DFT results

Q: What does r2SCAN meta-GGA give for O-doped Σ7 (0001) twist grain boundary in hcp Ru (one solute atom per 1.33 nm²) (remark: this method missed its lab check)?
A: The E_seg,min (from a bulk Ru interstitial site, negative if bound) is -1.23 eV.